Calculated properties

Task: estimate the r²SCAN+rVV10 result for RbAuTe in Pmma.
Answer: shear modulus 9.5 GPa, Young's modulus 24.3 GPa, Poisson ratio 0.29, density 6.41 g/cm³, hydrostatic bulk modulus 18.4 GPa and universal anisotropy index 1.0